Calculated properties

r2SCAN+rVV10 shifted to the HSE06 gap run on rhombohedral Cs₂TlScBr₆ (space group R-3, #148) finished: refractive index at long wavelengths = 1.87, electronic permittivity = 3.50, refractive index at 589 nm = 1.93, birefringence at long wavelengths = 0.027, birefringence at 589 nm = 0.030, Abbe number = 20
r2SCAN+U run on monoclinic MnSn(PO₄)₂ (space group P2₁/m, #11) finished: largest spin moment within a sphere = 4.17 μB
r2SCAN run on TiPd4Sn (space group C2/m) finished: interband ε2 (0.5 eV) = 68, interband ε2 (0.75 eV) = 37, interband ε2 (1 eV) = 40, interband ε2 (1.25 eV) = 28, interband ε2 (1.5 eV) = 26, interband ε2 (2 eV) = 23
r2SCAN+rVV10 run on rhombohedral TlCaTeBr (space group R3m, #160) finished: energy above hull = 35 meV/atom, cohesive energy = 3.58 eV/atom, density = 5.46 g/cm³, formation energy with spin-orbit coupling = -1.404 eV/atom